Computed values

Calculations on tetragonal Cd2OS (P-4m2, no. 115) with WC (remark: doubtful: it includes the strain energy of another functional's geometry) yield a mixing energy relative to CdS and CdO in the F-43m structure of 53.65 meV/atom.